{"compound": "(010)-oriented SiO2 surface", "space_group": "Pna21, #33", "system": "t_film = 7.1 Å", "method": "DFT-LDA", "electron affinity [eV]": 4.24, "lab value": "SiO2 (amorphous): electron affinity 0.9 eV (298 K)"}
{"compound": "(110)-oriented chalcopyrite CuInS2 surface", "system": "t_film = 7.8 Å", "method": "DFT-LDA", "electron affinity [eV]": 4.69, "lab value": "CuInS2 (chalcopyrite, I-42d): electron affinity 4.04 eV"}
{"compound": "(010)-oriented SnGeSiN4 surface", "space_group": "P21/m, #11", "system": "t_film = 6.3 Å", "method": "r²SCAN+D3(BJ)", "electron affinity [eV]": 5.11}
{"compound": "(10-10)-oriented Tl4V2O7 surface", "space_group": "P-3m1, #164", "system": "t_film = 15.8 Å", "method": "DFT (PBE)", "electron affinity [eV]": 3.03}
{"compound": "ordered AlTe0.5Se0.5", "space_group": "R3m, #160", "system": "two-dimensional (2D) nanosheet, N = 2 layers", "method": "PBEsol+D3(BJ)", "remark": "doubtful", "electron affinity [eV]": 4.06}
{"compound": "CdGeN2", "space_group": "P3m1", "system": "(11-20) surface, 8.2 Å film", "method": "DFT (PBEsol)", "electron affinity [eV]": 4.96}
{"compound": "(010)-oriented BaSeS surface", "space_group": "Cc, #9", "system": "t_film = 7.4 Å", "method": "DFT (PBE)", "electron affinity [eV]": 2.73}
{"compound": "GaS", "system": "Cd replacing Ga in a sheet, on 1 of 18 sublattice sites", "method": "DFT (PBEsol)", "remark": "doubtful", "electron affinity [eV]": 5.91}
{"compound": "(100)-oriented MgO surface", "space_group": "P42/mnm, #136", "system": "t_film = 8.3 Å", "method": "r²SCAN+D4", "electron affinity [eV]": 2.07, "lab value": "MgO (Fm-3m): electron affinity 1 eV"}
{"compound": "In3Ga2As5", "space_group": "I-4m2", "system": "(100) surface, 8.5 Å film", "method": "DFT-LDA", "electron affinity [eV]": 4.22}
{"compound": "ordered W0.5Mo0.5S2", "space_group": "Pmma, #51", "system": "two-dimensional (2D) nanosheet, N = 3 layers", "method": "HSE06 hybrid DFT", "electron affinity [eV]": 4.05}
{"compound": "ordered W0.5Mo0.5STe", "space_group": "Cm, #8", "system": "two-dimensional (2D) nanosheet, 1L nanosheet", "method": "HSE06@PBE", "electron affinity [eV]": 3.44}
{"compound": "3R-WS2", "space_group": "R3m", "system": "sheet, 2 layers", "method": "rSCAN", "remark": "doubtful", "electron affinity [eV]": 3.95}
{"compound": "(11-20)-oriented ordered In0.25Ga0.5Al0.25Sb surface", "space_group": "R3m, #160", "system": "t_film = 8.8 Å", "method": "r2SCAN meta-GGA", "electron affinity [eV]": 3.89}
{"compound": "LiI", "system": "(110) film, about 11 Å thick, with Cl for the outermost I", "method": "DFT (PBE)", "electron affinity [eV]": 1.81}
{"compound": "(110)-oriented B3 AlAs surface", "system": "t_film = 18.1 Å", "method": "DFT (PBEsol)", "electron affinity [eV]": 4.50, "lab value": "AlAs (F-43m): electron affinity 3.5 eV (approximate value)"}
{"compound": "(110)-oriented MgGeAs2 surface", "space_group": "I-42d, #122", "system": "t_film = 6.3 Å", "method": "r2SCAN meta-GGA", "electron affinity [eV]": 4.72}
{"compound": "1T-SnSe2", "space_group": "P-3m1", "system": "sheet, 3 layers", "method": "PBE+D3", "electron affinity [eV]": 5.39, "lab value": "SnSe2 (P-3m1): electron affinity 5.18 eV (n-type)"}
{"compound": "(10-10)-oriented wurtzite CdO surface", "system": "t_film = 15.5 Å", "method": "DFT-LDA", "electron affinity [eV]": 5.78}
{"compound": "Cu2GaAlO4", "space_group": "C2/m", "system": "(010) surface, 4.4 Å film", "method": "DFT (PBE)", "electron affinity [eV]": 3.95}
{"compound": "(110)-oriented ordered LiCl0.5Br0.5 surface", "space_group": "P4/mmm, #123", "system": "t_film = 21.4 Å", "method": "PBE+D3(BJ)", "electron affinity [eV]": 1.34}
{"compound": "(110)-oriented chalcopyrite AgGaSe2 surface", "system": "t_film = 6.4 Å", "method": "DFT (PBE)", "electron affinity [eV]": 4.11}
{"compound": "(010)-oriented ordered CdSe0.25Te0.75 surface", "space_group": "Cm, #8", "system": "t_film = 6.9 Å", "method": "DFT (PBE)", "electron affinity [eV]": 3.86}
{"compound": "BiI3", "system": "sheet", "method": "DFT (PBE)", "electron affinity [eV]": 4.02}